Simulation summary

Compound	System	Theory	Remark	Oxygen K-edge photoabsorption onset (defined by σ reaching 0.25 Mb) [eV]	O K-edge absorption centroid position in the 528–548 eV window [eV]	Position of the 1st of 3 absorption peaks at the O K edge [eV]	Position of the 2nd of 3 oxygen K-edge absorption peaks [eV]	Position of the 3rd of 3 oxygen K-edge X-ray absorption peaks [eV]
amorphous InGaZnO4	O atom (neighbours In at 2.11 Å (which has 5 O), In at 2.12 Å (5 O), In at 2.13 Å (5 O); 2.81 Å from the defect) at an O vacancy (charge 0; the missing O was bonded to 1 In, 1 Ga and 1 Zn; nearest metals Ga at 1.7 Å, Zn at 1.8 Å, In at 2.4 Å, Zn at 3.2 Å and In at 3.4 Å), 1 eV broadening, energy scale calibrated to ZnO's measured peak	LAK with a full core hole on r²SCAN geometries	such values missed their lab check; a learned potential made the glass	531.22	538.28	532.7	539.5	544.2